Simulation summary

Crystal & Symmetry & Case & Functional & Remark & Result \\
\hline
Y$_2$MgCa & - & film with its surfaces parallel to the (110) planes, ~8 Å thick, indexed on the ordered crystal's axes, outermost Ca replaced by Na & HSE06 & - & density of states N(E) averaged over approximately E$_F$ ± 0.2 eV 0.979 states/eV per atom \\
Ti8GaC4 & C2/m & - & PBEsol & doubtful: it relaxed to a cell whose proportions differ from the given one's by over 8% & density of states N(E) averaged over approximately E$_F$ ± 0.4 eV 0.603 states/eV per atom \\
MnCo2Al & Fm-3m & (110) surface, 6.0 Å film & PBEsol & - & density of states N(E) averaged over approximately E$_F$ ± 0.2 eV 1.010 states/eV per atom; spin polarization P close to the Fermi level 11.17 %; largest on-site spin moment 3.064 μ_B \\
Mg2ScPd2 & P-3m1 & (10-10) surface, 11.7 Å film & HISS & - & work function 3.78 eV \\
monoclinic Zn$_3$Hg$_3$SeTe$_5$ & Pm, No. 6 & Cu$_\text{Hg}$ (site 3 of 3), 1-in-6 replacement & r²SCAN & - & substitutional energy 0.42 eV \\
cubic CuTi$_3$ & Pm$\bar{3}$m, No. 221 & vanadium substitutional on titanium, 1-in-24 replacement & PBEsol & - & substitutional energy 0.13 eV \\
orthorhombic AlZnZr$_2$ & Amm2, No. 38 & (010) surface plane, 5.0 Å slab & LDA & - & density of states N(E) averaged over approximately E$_F$ ± 0.2 eV 1.295 states/eV per atom \\
rhombohedral Nb$_5$TiGe$_3$ & R3, No. 146 & - & LDA & - & theoretical bandgap 0.00 eV \\
trigonal Fr$_3$HBr$_2$ & P$\bar{3}$m1, No. 164 & - & HSE06 & - & unit-cell parameter a 5.083 Å; unit-cell edge length c 12.60 Å; ρ$_{calc}$ 4.889 g/cm3; average nearest-neighbor distance 3.567 Å; average distance d$_{avg}$ from Br to the 6 nearest atoms 3.706 Å \\
A15 InNb$_3$ & - & Cu$_\text{Nb}$, 1-in-24 replacement & r²SCAN+rVV10 & - & substitutional energy 0.37 eV \\
rhombohedral Sn$_2$In$_6$Au$_7$ & R3, No. 146 & Ga$_\text{In}$ (11-fold site), 1-in-12 replacement & r²SCAN & - & density of states N(E) averaged over approximately E$_F$ ± 0.4 eV 0.373 states/eV per atom \\
cubic SiC$_2$N$_4$ & Pn$\bar{3}$m, No. 224 & - & LDA & - & optical absorption threshold at 10 per micron 4.366 eV; reflectivity R(λ = 589 nm) 8.091 %; real refractive index (589 nm) 1.795; extinction coefficient κ (λ = 589 nm) 0.000; real refractive index (193 nm) 1.174; extinction coefficient κ (λ = 193 nm) 1.157 \\
monoclinic TiHf$_2$S$_2$Se$_4$ & C2/m, No. 12 & - & HSE06+D3 & - & theoretical bandgap 0.84 eV \\
triclinic Nb$_2$AlLuO$_8$ & P1, No. 1 & Hf$_\text{Nb}$ (6-fold site), 1-in-6 replacement & PBEsol & doubtful: it relaxed to a cell whose proportions differ from the given one's by over 8% & M$_{tot}$ per cell 1 μ_B; largest on-site spin moment 0.445 μ_B \\
tetragonal Zn$_2$HgTe$_3$ & I$\bar{4}$m2, No. 119 & - & r²SCAN & - & E$_{form}$ -0.43 eV per atom \\
orthorhombic ZnMg$_2$S$_2$Se & Cmc2$_1$, No. 36 & (100) surface plane, 17.9 Å slab & TM & - & ionisation energy 5.97 eV \\
tetragonal Cu$_3$PdBa$_2$Sb$_4$ & P$\bar{4}$m2, No. 115 & neutral V$_\text{Ba}$, calculated in a cell of 30 atoms & HSE06 & - & density of states N(E) averaged over approximately E$_F$ ± 0.4 eV 0.362 states/eV per atom \\
rhombohedral InSr$_2$NaBr$_6$ & R3, No. 146 & neutral V$_\text{Br}$ (site 1 of 2), calculated in a cell of 30 atoms & PBEsol & - & M$_{tot}$ per cell 1 μ_B; largest on-site spin moment 0.085 μ_B \\
orthorhombic ordered Ga$_{0.75}$Al$_{0.25}$P & C222$_1$, No. 20 & Si$_\text{Ga}$ (site 1 of 2), 1-in-12 replacement & PBEsol & - & substitutional energy 1.32 eV \\
tetragonal ordered Ta$_{0.75}$Nb$_{0.25}$Ru & I4/mmm, No. 139 & - & MACE-MPA-0 (machine-learned potential) & - & elastic Debye temperature θ$_D$ 283.4 K \\
scandium hafnium titanium oxide Sc$_{4}$HfTiO$_{10}$ & Cm, no. 8 & Hg atom occupying a Sc lattice site (site 1 of 4), 1 in 12 & N12 & - & M$_{tot}$ per cell 1 μ_B; largest on-site spin moment 0.277 μ_B \\
tetragonal AgRhMg$_5$ & P4/mmm, No. 123 & Ni$_\text{Rh}$, 1-in-4 replacement & BEEF-vdW & - & density of states N(E) averaged over approximately E$_F$ ± 0.4 eV 0.435 states/eV per atom \\
rhombohedral ZnY$_8$Te$_4$Se$_3$ & R$\bar{3}$m, No. 166 & neutral Te$_\text{i}$, calculated in a cell of 32 atoms & HSE06 & - & density of states N(E) averaged over approximately E$_F$ ± 0.4 eV 0.386 states/eV per atom \\
trigonal InCdTlBr$_6$ & P312, No. 149 & (11$\bar{2}$0) surface plane, 3.5 Å slab & SG4 & doubtful: it includes the strain energy of another functional's geometry & surface energy γ 0.06 J/m^2 \\
tetragonal ScRbO$_2$ & I$\bar{4}$2d, No. 122 & (110) surface plane, 4.2 Å slab & r²SCAN+D3(BJ) & - & electron affinity 1.37 eV \\
Pt2In3 & - & (0001) film, about 11 Å thick, with Sn for the outermost In & LDA & - & theoretical bandgap 0.00 eV \\
monoclinic Sc$_5$YS$_6$ & C2/m, No. 12 & neutral Y$_\text{Sc}$ (site 2 of 3), vs. pure elements, 36 atoms/cell & r²SCAN & - & formation energy -0.20 eV \\
orthorhombic GaInSc$_3$N$_5$ & Imm2, No. 44 & (010) surface plane, 6.8 Å slab & HISS & - & theoretical bandgap 2.56 eV \\
tetragonal Co$_8$Rh & I4/mmm, No. 139 & (100) surface plane, 11.2 Å slab & PBEsol & - & surface energy γ 2.81 J/m^2 \\
monoclinic TaZr$_5$Sb$_2$ & C2/c, No. 15 & - & HLE17 & - & density of states N(E) averaged over approximately E$_F$ ± 0.4 eV 0.932 states/eV per atom \\
CdZn4SeTe4 & Cm & neutral Te vacancy (site 1 of 4), 30-atom cell, from the pure elements & HSE06 & - & formation energy 3.12 eV \\
BaPt2Zn4 & P42/mnm & - & MACE-MPA-0 (machine-learned potential) & - & average volume per atom 19.2 Å³ per atom \\